DFT results

Q: What does r2SCAN+rVV10 give for a neutral Mo-on-S antisite defect (Mo_S) (site 2 of 4) in ZrTaMo2S8 (zirconium tantalum molybdenum sulfide) (P-6m2, no. 187) (36-atom supercell)?
A: The density of states within about 0.4 eV of the Fermi level is 0.407 states/eV per atom.

Task: estimate the HSE result for a neutral V vacancy (site 2 of 3) in V3Rh5 (Amm2) (32-atom cell, Rh-rich) (remark: doubtful: it includes the strain energy of another functional's geometry).
Answer: formation energy -1.57 eV

Q: What does r²SCAN give for a (100)-oriented surface of CrCo3 intermetallic (I4/mmm, no. 139) (thickness t = 5.2 Å)?
A: The work function is 4.20 eV.

Q: What does GGA-PBEsol give for Mg4ZrZn5 (P4/mmm)?
A: The formation energy is -0.12 eV per atom.